DFT results

Ga3Co6Mn6Ge (space group R3m); phonons alone in PBEsol, with the spins held in order, at 300 K; phonon-limited resistivity at 300 K 48.24 μΩ cm
ordered YSe0.8S0.2 (space group R-3m), spin-orbit: if heavy; phonons alone in r2SCAN, at 300 K; phonon-limited resistivity at 300 K 47.97 μΩ cm; mean free path of electrons at 300 K in r2SCAN, with any correction for spin-orbit coupling 3.0 nm
Sc3SiSe2 (space group C2/m), spin-orbit: if heavy; phonons alone in r2SCAN, at 300 K; phonon-limited resistivity at 300 K 19.47 μΩ cm; mean free path of electrons at 300 K in r2SCAN, with any correction for spin-orbit coupling 10.5 nm
Hf3CaN4 (space group R-3m), spin-orbit: if heavy; the Boltzmann equation for a metal (on r2SCAN's electron-phonon coupling, with PBEsol's spin-orbit correction); phonon-limited resistivity at 300 K 33.17 μΩ cm; phonon-limited resistivity at 300 K along the best direction in r2SCAN, with any correction for spin-orbit coupling 31.46 μΩ cm; ratio of the highest to the lowest resistivity by direction in r2SCAN, with any correction for spin-orbit coupling 1.18; mean free path of electrons at 300 K in r2SCAN, with any correction for spin-orbit coupling 5.7 nm; Drude lifetime of the electrons at 300 K in r2SCAN, with any correction for spin-orbit coupling 6.0 fs; resistivity at 300 K of a square wire 8 nm wide in r2SCAN, with any correction for spin-orbit coupling 46.9 μΩ cm